Simulation summary

## bare Si(100), with buckled dimers (p(2×2)) versus dried amorphous SiO2, with strained, exposed Si and 1.4 free OH per nm², initial uptake of SiH3Cl with no inhibitor, precursor at 10 Pa
transition-state theory on HSE06-D3(BJ)//r²SCAN+rVV10 (no better than guessing on published processes) results
remark: r2SCAN+rVV10 missed its lab check on sticking probabilities; first steps on ideal surfaces, not a film's selectivity; one patch of a glass that a learned potential made; the limits are for a further step that takes 1 s or no time; the slab has a lower form; this approach missed its lab check on selectivity
decadic logarithm of the uptake rate on bare Si normalized to that on dried SiO2 (lower limit, 400 °C): 2.0
decadic logarithm of the uptake rate on bare Si normalized to that on dried SiO2 (lower limit, 500 °C): 1.7
decadic logarithm of the uptake rate on bare Si normalized to that on dried SiO2 (lower limit, 600 °C): 1.0
upper bound on log10 of the uptake rate ratio of bare Si to dried SiO2 at 400 °C: 4.1
upper bound on log10 of the uptake rate ratio of bare Si to dried SiO2 at 500 °C: 3.6
upper bound on log10 of the uptake rate ratio of bare Si to dried SiO2 at 600 °C: 2.7